First-principles data

- Fr2PdH6 (space group Fm-3m, no. 225): PET-MAD-S 1.6 (machine-learned potential) bulk modulus 9 GPa
- Eu2Co3RuSi4 (space group C222): r²SCAN net moment 1.4 μB per atom
- V2Mo3Cr4 (space group P-3m1), (10-10) surface, 3.6 Å film: r²SCAN density of states within about 0.2 eV of the Fermi level 1.075 states/eV per atom
- Hf12Zn11CoN4 (space group R3m, no. 160): GGA-PBEsol (remark: doubtful: the average over energy may be far from the value at the Fermi level itself, and can even change the other way) density of states within about 0.4 eV of the Fermi level 0.578 states/eV per atom
- SrPdP(11-20) surface (space group P63/mmc, no. 194), thickness t = 10.2 Å: BLYP (remark: doubtful: it includes the strain energy of another functional's geometry) surface energy 0.7 J/m²
- rock-salt HfC, Ag incorporated on the Hf sublattice, 1-in-16 replacement: TM density of states within about 0.4 eV of the Fermi level 0.204 states/eV per atom
- MnS (space group I-4m2), Fe substituting for Mn, 1 in 16: r²SCAN theoretical widest gap near the Fermi level 0.859 eV, theoretical gap between filled and empty levels 0.779 eV
- HfZrTaTe6 (space group Cm, no. 8): r2SCAN+D3(BJ) energy of formation -0.8 eV per atom
- FePd2Cu, (100) film, about 8 Å thick ({110} on the underlying tetragonal axes), with Ag for the outermost Cu: LDA net moment 0.9 μB per atom
- PbHfO3(11-20) surface (space group R-3, no. 148), thickness t = 11.0 Å: GGA-PBEsol ionization potential 5.9 eV
- RuCuCo2Al4 (space group I4/mmm, no. 139), neutral Cu-on-Ru antisite, relative to the pure elements, supercell of 32 atoms: r²SCAN defect formation energy 1.1 eV
- Sr2Pd3InSn4 (space group P-4m2, no. 115), neutral native Sn interstitial, 30 atoms per supercell: HSE06 density of states within about 0.4 eV of the Fermi level 0.301 states/eV per atom